[DFT (r2SCAN)] Y2Zr2GaSb [I4mm]: n(Ga 4p) per atom summed over filled states = 2.6, gallium 4p band centre (filled states only, Fermi level at zero) = -1.55 eV, n(Sb 5s) per atom summed over filled states = 1.5, antimony 5s band centre (filled states only, Fermi level at zero) = -10.09 eV, n(Sb 5p) per atom summed over filled states = 3.8, antimony 5p band centre (filled states only, Fermi level at zero) = -3.36 eV
[DFT (r2SCAN)] Ca2ZnAl7 [P-4m2]: n(Zn 3d) per atom summed over filled states = 9.9, zinc 3d band centre (filled states only, Fermi level at zero) = -7.80 eV, n(Al 3p) per atom summed over filled states = 2.6, aluminum 3p band centre (filled states only, Fermi level at zero) = -3.28 eV
[DFT (r2SCAN)] cesium manganese ferrocyanide [Fm-3m]: n(Cs 5p) per atom summed over filled states = 6.0, mean energy of the filled cesium 5p states measured from the valence band edge = -8.64 eV, n(Mn 3d) per atom summed over filled states = 5.2, mean energy of the filled manganese 3d states measured from the valence band edge = -1.72 eV, n(Fe 3d) per atom summed over filled states = 6.8, mean energy of the filled iron 3d states measured from the valence band edge = -2.32 eV
[DFT (r2SCAN)] RbAcHgO3 [P21/m]: n(Rb 4p) per atom summed over filled states = 5.9, mean energy of the filled rubidium 4p states measured from the valence band edge = -9.59 eV, n(Hg 5d) per atom summed over filled states = 9.6, mean energy of the filled mercury 5d states measured from the valence band edge = -6.30 eV, n(Ac 6d) per atom summed over filled states = 1.2, mean energy of the filled actinium 6d states measured from the valence band edge = -1.62 eV
[DFT (r2SCAN)] HfIrAl [Cmcm]: n(Hf 5d) per atom summed over filled states = 2.9, hafnium 5d band centre (filled states only, Fermi level at zero) = -2.92 eV, n(Ir 5d) per atom summed over filled states = 8.0, iridium 5d band centre (filled states only, Fermi level at zero) = -3.47 eV, n(Al 3p) per atom summed over filled states = 2.4, aluminum 3p band centre (filled states only, Fermi level at zero) = -3.95 eV
[r2SCAN+rVV10] C2H12F6N2O6P2U2 [P-1]: n(O 2p) per atom summed over filled states = 4.9, mean energy of the filled oxygen 2p states measured from the valence band edge = -4.85 eV, n(F 2p) per atom summed over filled states = 5.5, mean energy of the filled fluorine 2p states measured from the valence band edge = -5.26 eV
[r2SCAN+rVV10] Li2CeThTe4 [P2/m]: n(Te 5s) per atom summed over filled states = 1.7, tellurium 5s band centre (filled states only, Fermi level at zero) = -11.83 eV, n(Te 5p) per atom summed over filled states = 4.6, tellurium 5p band centre (filled states only, Fermi level at zero) = -3.47 eV
[DFT (r2SCAN)] RbHoP4O12 [P21/c]: n(O 2p) per atom summed over filled states = 5.0, mean energy of the filled oxygen 2p states measured from the valence band edge = -2.65 eV
[DFT (r2SCAN)] Na8CeSi6O18 [R-3m]: n(O 2p) per atom summed over filled states = 5.1, mean energy of the filled oxygen 2p states measured from the valence band edge = -2.16 eV
[DFT (r2SCAN)] Ac2OsO6 [P21/c]: n(Ac 6d) per atom summed over filled states = 1.0, mean energy of the filled actinium 6d states measured from the valence band edge = -3.87 eV, n(Ac 5f) per atom summed over filled states = 0.4, mean energy of the filled actinium 5f states measured from the valence band edge = -3.32 eV, n(Os 5d) per atom summed over filled states = 5.0, mean energy of the filled osmium 5d states measured from the valence band edge = -5.20 eV
[DFT (r2SCAN)] HfRh4Zn2Ge [P4/mmm]: n(Hf 5d) per atom summed over filled states = 3.0, hafnium 5d band centre (filled states only, Fermi level at zero) = -3.50 eV, n(Rh 4d) per atom summed over filled states = 8.5, rhodium 4d band centre (filled states only, Fermi level at zero) = -3.03 eV, n(Zn 3d) per atom summed over filled states = 10, zinc 3d band centre (filled states only, Fermi level at zero) = -7.62 eV
[DFT (r2SCAN)] Hf6PtSb2 [P-62m]: n(Sb 5p) per atom summed over filled states = 3.6, antimony 5p band centre (filled states only, Fermi level at zero) = -4.03 eV
[r2SCAN+rVV10] C15H15N3O5Zn [P-1]: n(N 2p) per atom summed over filled states = 3.7, mean energy of the filled nitrogen 2p states measured from the valence band edge = -4.89 eV, n(H 1s) per atom summed over filled states = 0.7, mean energy of the filled hydrogen 1s states measured from the valence band edge = -5.47 eV, n(Zn 3d) per atom summed over filled states = 10, mean energy of the filled zinc 3d states measured from the valence band edge = -4.08 eV
[r2SCAN+rVV10] C6H4N2S2 [P21/c]: n(C 2p) per atom summed over filled states = 2.7, mean energy of the filled carbon 2p states measured from the valence band edge = -5.20 eV, n(H 1s) per atom summed over filled states = 0.7, mean energy of the filled hydrogen 1s states measured from the valence band edge = -6.66 eV, n(N 2p) per atom summed over filled states = 3.5, mean energy of the filled nitrogen 2p states measured from the valence band edge = -3.69 eV
[DFT (r2SCAN)] Nb2Ru5GaSi2 [P4/mbm]: n(Nb 4d) per atom summed over filled states = 4.0, niobium 4d band centre (filled states only, Fermi level at zero) = -2.73 eV, n(Ru 4d) per atom summed over filled states = 7.4, ruthenium 4d band centre (filled states only, Fermi level at zero) = -3.05 eV, n(Ga 4s) per atom summed over filled states = 1.0, gallium 4s band centre (filled states only, Fermi level at zero) = -7.56 eV
[DFT (r2SCAN)] HfZr2Pd [P4/mmm]: n(Hf 5d) per atom summed over filled states = 3.1, hafnium 5d band centre (filled states only, Fermi level at zero) = -1.31 eV, n(Zr 4d) per atom summed over filled states = 3.0, zirconium 4d band centre (filled states only, Fermi level at zero) = -1.71 eV, n(Pd 4d) per atom summed over filled states = 9.2, palladium 4d band centre (filled states only, Fermi level at zero) = -3.74 eV
[DFT (r2SCAN)] CaYIr [F-43m]: n(Y 4d) per atom summed over filled states = 2.0, yttrium 4d band centre (filled states only, Fermi level at zero) = -2.05 eV, n(Ir 5d) per atom summed over filled states = 8.5, iridium 5d band centre (filled states only, Fermi level at zero) = -2.26 eV
[DFT (r2SCAN)] HfTaFe [I4mm]: n(Hf 5d) per atom summed over filled states = 3.2, hafnium 5d band centre (filled states only, Fermi level at zero) = -2.00 eV, n(Ta 5d) per atom summed over filled states = 4.0, tantalum 5d band centre (filled states only, Fermi level at zero) = -2.12 eV, n(Fe 3d) per atom summed over filled states = 6.9, iron 3d band centre (filled states only, Fermi level at zero) = -1.86 eV
[DFT (r2SCAN)] Ti2Ta4W3 [P-3m1]: n(Ti 3d) per atom summed over filled states = 2.9, titanium 3d band centre (filled states only, Fermi level at zero) = -1.40 eV, n(Ta 5d) per atom summed over filled states = 4.1, tantalum 5d band centre (filled states only, Fermi level at zero) = -1.92 eV, n(W 5d) per atom summed over filled states = 5.0, tungsten 5d band centre (filled states only, Fermi level at zero) = -2.07 eV
[DFT (r2SCAN)] Ba3Zn4In2 [C2/m]: n(Ba 5p) per atom summed over filled states = 6.0, barium 5p band centre (filled states only, Fermi level at zero) = -13.95 eV, n(Zn 3d) per atom summed over filled states = 10, zinc 3d band centre (filled states only, Fermi level at zero) = -7.22 eV, n(In 5s) per atom summed over filled states = 1.7, indium 5s band centre (filled states only, Fermi level at zero) = -5.19 eV
[r2SCAN+rVV10] Ra3ThSe7 [Imm2]: n(Th 6d) per atom summed over filled states = 2.3, n(Th 5f) per atom summed over filled states = 0.7, mean energy of the filled thorium 5f states measured from the valence band edge = -0.96 eV, n(Se 4p) per atom summed over filled states = 4.8, mean energy of the filled selenium 4p states measured from the valence band edge = -1.67 eV
[DFT (r2SCAN)] La3NiPt2ZnSn2 [Amm2]: n(Pt 5d) per atom summed over filled states = 8.9, platinum 5d band centre (filled states only, Fermi level at zero) = -3.36 eV, n(Zn 3d) per atom summed over filled states = 10, zinc 3d band centre (filled states only, Fermi level at zero) = -6.97 eV, n(Sn 5s) per atom summed over filled states = 1.4, tin 5s band centre (filled states only, Fermi level at zero) = -7.45 eV
[r2SCAN+rVV10] Ba2GeSbAs [P21/m]: n(Ba 5p) per atom summed over filled states = 6.0, barium 5p band centre (filled states only, Fermi level at zero) = -13.73 eV, n(Ge 4s) per atom summed over filled states = 1.6, germanium 4s band centre (filled states only, Fermi level at zero) = -8.44 eV, n(Ge 4p) per atom summed over filled states = 2.9, n(Sb 5s) per atom summed over filled states = 1.7
[r2SCAN+rVV10] C18H18N4NiO6 [P-1]: n(C 2p) per atom summed over filled states = 2.6, mean energy of the filled carbon 2p states measured from the valence band edge = -5.32 eV, n(O 2p) per atom summed over filled states = 4.8, mean energy of the filled oxygen 2p states measured from the valence band edge = -4.40 eV
[DFT (r2SCAN)] Ag3TeSe [R32]: n(Se 4p) per atom summed over filled states = 4.8, selenium 4p band centre (filled states only, Fermi level at zero) = -2.81 eV
[DFT (r2SCAN)] KCo5S8 [C2/m]: n(K 3p) per atom summed over filled states = 6.0, mean energy of the filled potassium 3p states measured from the valence band edge = -14.32 eV, n(Co 3d) per atom summed over filled states = 7.7, mean energy of the filled cobalt 3d states measured from the valence band edge = -1.93 eV, n(S 3p) per atom summed over filled states = 4.6, mean energy of the filled sulfur 3p states measured from the valence band edge = -3.88 eV
[DFT (r2SCAN)] HfCo [Cmcm]: n(Hf 5d) per atom summed over filled states = 3.1, hafnium 5d band centre (filled states only, Fermi level at zero) = -2.46 eV, n(Co 3d) per atom summed over filled states = 7.8, cobalt 3d band centre (filled states only, Fermi level at zero) = -2.13 eV
[r2SCAN+U+rVV10] Cs2CrBr2Cl2 [Cmce]: n(Cs 5p) per atom summed over filled states = 6.0, mean energy of the filled cesium 5p states measured from the valence band edge = -7.95 eV, n(Cr 3d) per atom summed over filled states = 4.6, mean energy of the filled chromium 3d states measured from the valence band edge = -1.77 eV, n(Br 4p) per atom summed over filled states = 5.7, mean energy of the filled bromine 4p states measured from the valence band edge = -2.59 eV
[r2SCAN+rVV10] C10H14N2O5 [P1]: n(C 2p) per atom summed over filled states = 2.6, mean energy of the filled carbon 2p states measured from the valence band edge = -5.28 eV, n(H 1s) per atom summed over filled states = 0.6, mean energy of the filled hydrogen 1s states measured from the valence band edge = -5.44 eV, n(O 2p) per atom summed over filled states = 4.7, mean energy of the filled oxygen 2p states measured from the valence band edge = -3.38 eV
[DFT (r2SCAN)] La2Mg3Ni2In [Cm]: n(In 5s) per atom summed over filled states = 1.3, indium 5s band centre (filled states only, Fermi level at zero) = -5.87 eV, n(In 5p) per atom summed over filled states = 2.7, indium 5p band centre (filled states only, Fermi level at zero) = -2.16 eV
[DFT (r2SCAN)] MnZr2Se4 [C2/m]: n(Mn 3d) per atom summed over filled states = 5.4, manganese 3d band centre (filled states only, Fermi level at zero) = -3.72 eV, n(Zr 4d) per atom summed over filled states = 2.9, n(Se 4p) per atom summed over filled states = 4.6, selenium 4p band centre (filled states only, Fermi level at zero) = -4.16 eV
[DFT (r2SCAN)] Ti6CO3N2 [C2/m]: n(N 2p) per atom summed over filled states = 4.1, nitrogen 2p band centre (filled states only, Fermi level at zero) = -6.06 eV